Simulation summary

Formula & Symmetry & Method & Result \\
\hline
ordered Cd$_{0.5}$Hg$_{0.5}$Te$_{0.5}$Se$_{0.5}$ & Pm & PBEsol & crystallographic density D$_{x}$ 6.851 g/cc; nearest-neighbor distance averaged over all atoms 2.694 Å; average distance d$_{avg}$ from Te to the 4 nearest atoms 2.806 Å; average distance d$_{avg}$ from Se to the 4 nearest atoms 2.666 Å \\
ScGaAlInO$_{6}$ & R3 & LDA & crystallographic density D$_{x}$ 5.702 g/cc; nearest-neighbor distance averaged over all atoms 1.945 Å; lattice parameter a 5.114 Å; unit-cell parameter c 13.60 Å; average distance d$_{avg}$ from Al to the 6 nearest atoms 1.924 Å; average distance d$_{avg}$ from In to the 6 nearest atoms 2.164 Å \\
W$_{3}$TaMo$_{2}$B$_{2}$P$_{2}$ & Pm & PBEsol & crystallographic density D$_{x}$ 13.04 g/cc; nearest-neighbor distance averaged over all atoms 2.268 Å; lattice parameter a 6.257 Å; b-axis length 3.127 Å; unit-cell parameter c 6.614 Å; interaxial angle β in the conventional cell 97.30 ° \\
ordered Mn$_{3}$Fe$_{3}$GaAs$_{0.5}$P$_{0.5}$ & I$\bar{4}$2m & PBEsol & crystallographic density D$_{x}$ 8.277 g/cc; nearest-neighbor distance averaged over all atoms 2.493 Å; lattice parameter a 5.049 Å; unit-cell parameter c 14.32 Å; average distance d$_{avg}$ from As to the 12 nearest atoms 2.519 Å; average distance d$_{avg}$ from P to the 12 nearest atoms 2.496 Å \\
ordered K$_{0.5}$Li$_{0.5}$NbO$_{3}$ & R3 & PBEsol & crystallographic density D$_{x}$ 4.401 g/cc; nearest-neighbor distance averaged over all atoms 1.981 Å; average distance d$_{avg}$ from Li to the 6 nearest atoms 2.350 Å; average distance d$_{avg}$ from K to the 6 nearest atoms 2.683 Å \\
ordered HfTe$_{0.25}$Se$_{1.5}$S$_{0.25}$ & P3m1 & PBE+D3(BJ) & crystallographic density D$_{x}$ 7.546 g/cc; nearest-neighbor distance averaged over all atoms 2.632 Å; lattice parameter a 7.445 Å; unit-cell parameter c 6.178 Å; average distance d$_{avg}$ from S to the 3 nearest atoms 2.525 Å; average distance d$_{avg}$ from Te to the 3 nearest atoms 2.872 Å \\
Hg4SeS3 & P-43m & LDA & crystallographic density D$_{x}$ 7.912 g/cc; nearest-neighbor distance averaged over all atoms 2.544 Å; lattice parameter a 5.898 Å; average distance d$_{avg}$ from Se to the 4 nearest atoms 2.618 Å; average distance d$_{avg}$ from S to the 4 nearest atoms 2.533 Å \\
CdHg5Zn2S4Se4 & Amm2 & r2SCAN & crystallographic density D$_{x}$ 6.774 g/cc; nearest-neighbor distance averaged over all atoms 2.492 Å; lattice parameter a 8.409 Å; b-axis length 8.292 Å; unit-cell parameter c 11.88 Å; average distance d$_{avg}$ from Cd to the 4 nearest atoms 2.594 Å \\
W$_{2}$Co$_{2}$BAs & Pmn2$_{1}$ & PBEsol & crystallographic density D$_{x}$ 13.60 g/cc; nearest-neighbor distance averaged over all atoms 2.241 Å; lattice parameter a 3.422 Å; b-axis length 6.017 Å; unit-cell parameter c 6.775 Å; average distance d$_{avg}$ from As to the 9 nearest atoms 2.474 Å \\
ordered KTa$_{0.75}$Nb$_{0.25}$S$_{3}$ & R3m & PBEsol & crystallographic density D$_{x}$ 4.305 g/cc; nearest-neighbor distance averaged over all atoms 2.503 Å; lattice parameter a 13.64 Å; unit-cell parameter c 8.453 Å; average distance d$_{avg}$ from Nb to the 3 nearest atoms 2.279 Å; average distance d$_{avg}$ from Ta to the 3 nearest atoms 2.290 Å \\
ordered BePbAs$_{1.5}$P$_{0.5}$ & R3m & PBEsol & crystallographic density D$_{x}$ 6.343 g/cc; nearest-neighbor distance averaged over all atoms 2.379 Å; lattice parameter a 3.957 Å; unit-cell parameter c 39.85 Å; nearest-neighbor distance averaged over As atoms 2.296 Å; nearest-neighbor distance averaged over P atoms 2.305 Å \\
HfSn3Se8 & P-3m1 & PBE+D3(BJ) & crystallographic density D$_{x}$ 6.355 g/cc; nearest-neighbor distance averaged over all atoms 2.702 Å; lattice parameter a 7.640 Å; unit-cell parameter c 6.029 Å; average distance d$_{avg}$ from Sn to the 6 nearest atoms 2.733 Å; average distance d$_{avg}$ from Hf to the 6 nearest atoms 2.694 Å \\
MgCdZnCuO$_{4}$ & Pm & PBEsol & crystallographic density D$_{x}$ 5.420 g/cc; nearest-neighbor distance averaged over all atoms 1.982 Å; lattice parameter a 5.213 Å; b-axis length 3.310 Å; unit-cell parameter c 5.852 Å; interaxial angle β in the conventional cell 90.17 ° \\
Mg$_{2}$Cd$_{2}$ZnHgO$_{6}$ & Cm & r2SCAN & crystallographic density D$_{x}$ 6.263 g/cc; nearest-neighbor distance averaged over all atoms 2.021 Å; lattice parameter a 14.63 Å; b-axis length 3.375 Å; unit-cell parameter c 7.035 Å; interaxial angle β in the conventional cell 104.1 ° \\
YSc$_{3}$AlN$_{5}$ & Imm2 & PBEsol & crystallographic density D$_{x}$ 4.687 g/cc; nearest-neighbor distance averaged over all atoms 2.182 Å; lattice parameter a 3.159 Å; b-axis length 4.545 Å; unit-cell parameter c 15.83 Å; average distance d$_{avg}$ from Sc to the 6 nearest atoms 2.249 Å \\
Ta4C3P & Pm-3m & LDA & crystallographic density D$_{x}$ 13.74 g/cc; nearest-neighbor distance averaged over all atoms 2.286 Å; lattice parameter a 4.572 Å; average distance d$_{avg}$ from C to the 6 nearest atoms 2.286 Å; average distance d$_{avg}$ from P to the 6 nearest atoms 2.286 Å \\